Within r2SCAN meta-GGA, Ta2NiGe (P-1) is found to have a quadrupole coupling size (Ge) of 45.0 MHz and a highest NQR line (Ge) of 7.45 MHz.

CsMgPO4·6H2O (F-43m) was studied in r²SCAN shifted to the HSE06 gap, where its refractive index at long wavelengths equals 1.49, its electronic permittivity equals 2.23, its refractive index at 589 nm equals 1.50, its Abbe number equals 79, its onset of direct absorption at 1 per μm equals 7.59 eV and its calculated onset above band gap equals 1.15 eV.

Within r2SCAN meta-GGA, hexagonal Sc4CuC2Bi (No. 187) is found to have a states at the Fermi level of 0.35 per eV per atom.

Within r²SCAN+rVV10, monoclinic C6H18O6OsP3S6 (No. 15) is found to have a net magnetic moment of 0.0 μB/atom.